Crystal  Symmetry  Method  Result
CoWO₃F₂  Cmcm  r2SCAN+U  elastic stiffness constant C44 95.9 GPa; elastic stiffness constant C55 36.7 GPa; elastic stiffness constant C66 37.0 GPa
Sc2Co3Zn  R-3m  r2SCAN meta-GGA  average QTAIM charge of Sc 1.47 e; average QTAIM charge of Co -0.78 e; average QTAIM charge of Zn -0.61 e
Ca₃Pt₄Sn₄  I4̄3m  r2SCAN meta-GGA  interband imaginary permittivity ε″ at 3 eV 10; interband imaginary permittivity ε″ at 5 eV 5.6
ordered Mg₀.₅Zn₀.₅O  R3̄m  r2SCAN meta-GGA  energy separation between the two highest valence bands 0.00 eV
MnCo₄  I4/m  r2SCAN meta-GGA  spectral width of the indefinite-permittivity range 0.00 eV; avg. Im ε_inter for λ from 800 to 2500 nm 29
Ba₆AgIn  I4/mmm  r2SCAN meta-GGA  ΔE_f -0.23 eV/atom
Au7Zn3  C2/m  r2SCAN meta-GGA  Au 5d partial density of states at the Fermi level per eV per Au atom 0.080; Zn 3d partial density of states at the Fermi level per eV per Zn atom 0.005
Hf₃FePt₁₂  P4/mmm  r2SCAN meta-GGA  n(Hf 5d) per atom summed over filled states 2.9; centroid of the occupied Hf 5d PDOS (E_F = 0) -4.08 eV; n(Fe 3d) per atom summed over filled states 6.3; centroid of the occupied Fe 3d PDOS (E_F = 0) -4.47 eV; n(Pt 5d) per atom summed over filled states 9.0; centroid of the occupied Pt 5d PDOS (E_F = 0) -3.76 eV
Cs₂Rb₂OCl₂  I4/mmm  r2SCAN + spin-orbit coupling  valence-band spin splitting Δ_v 0.00 meV; valence-band spin-splitting constant 0.00 eV Å; CB spin splitting 0.00 meV; spin-splitting coefficient α for conduction electrons 0.00 eV Å
Ba₄CaCu₂V₄F₂₈  C2  r2SCAN+U  magnetic moment 0.10 μB per atom
CaTiN2  R-3m  r2SCAN meta-GGA  n(Ti 3d) per atom summed over filled states 2.2; DOS-weighted average of E − E_VBM over occupied Ti 3d states -3.12 eV; n(N 2p) per atom summed over filled states 4.4; DOS-weighted average of E − E_VBM over occupied N 2p states -2.70 eV
Mo₂Fe  I4/mcm  r2SCAN meta-GGA  ΔE_f 0.27 eV/atom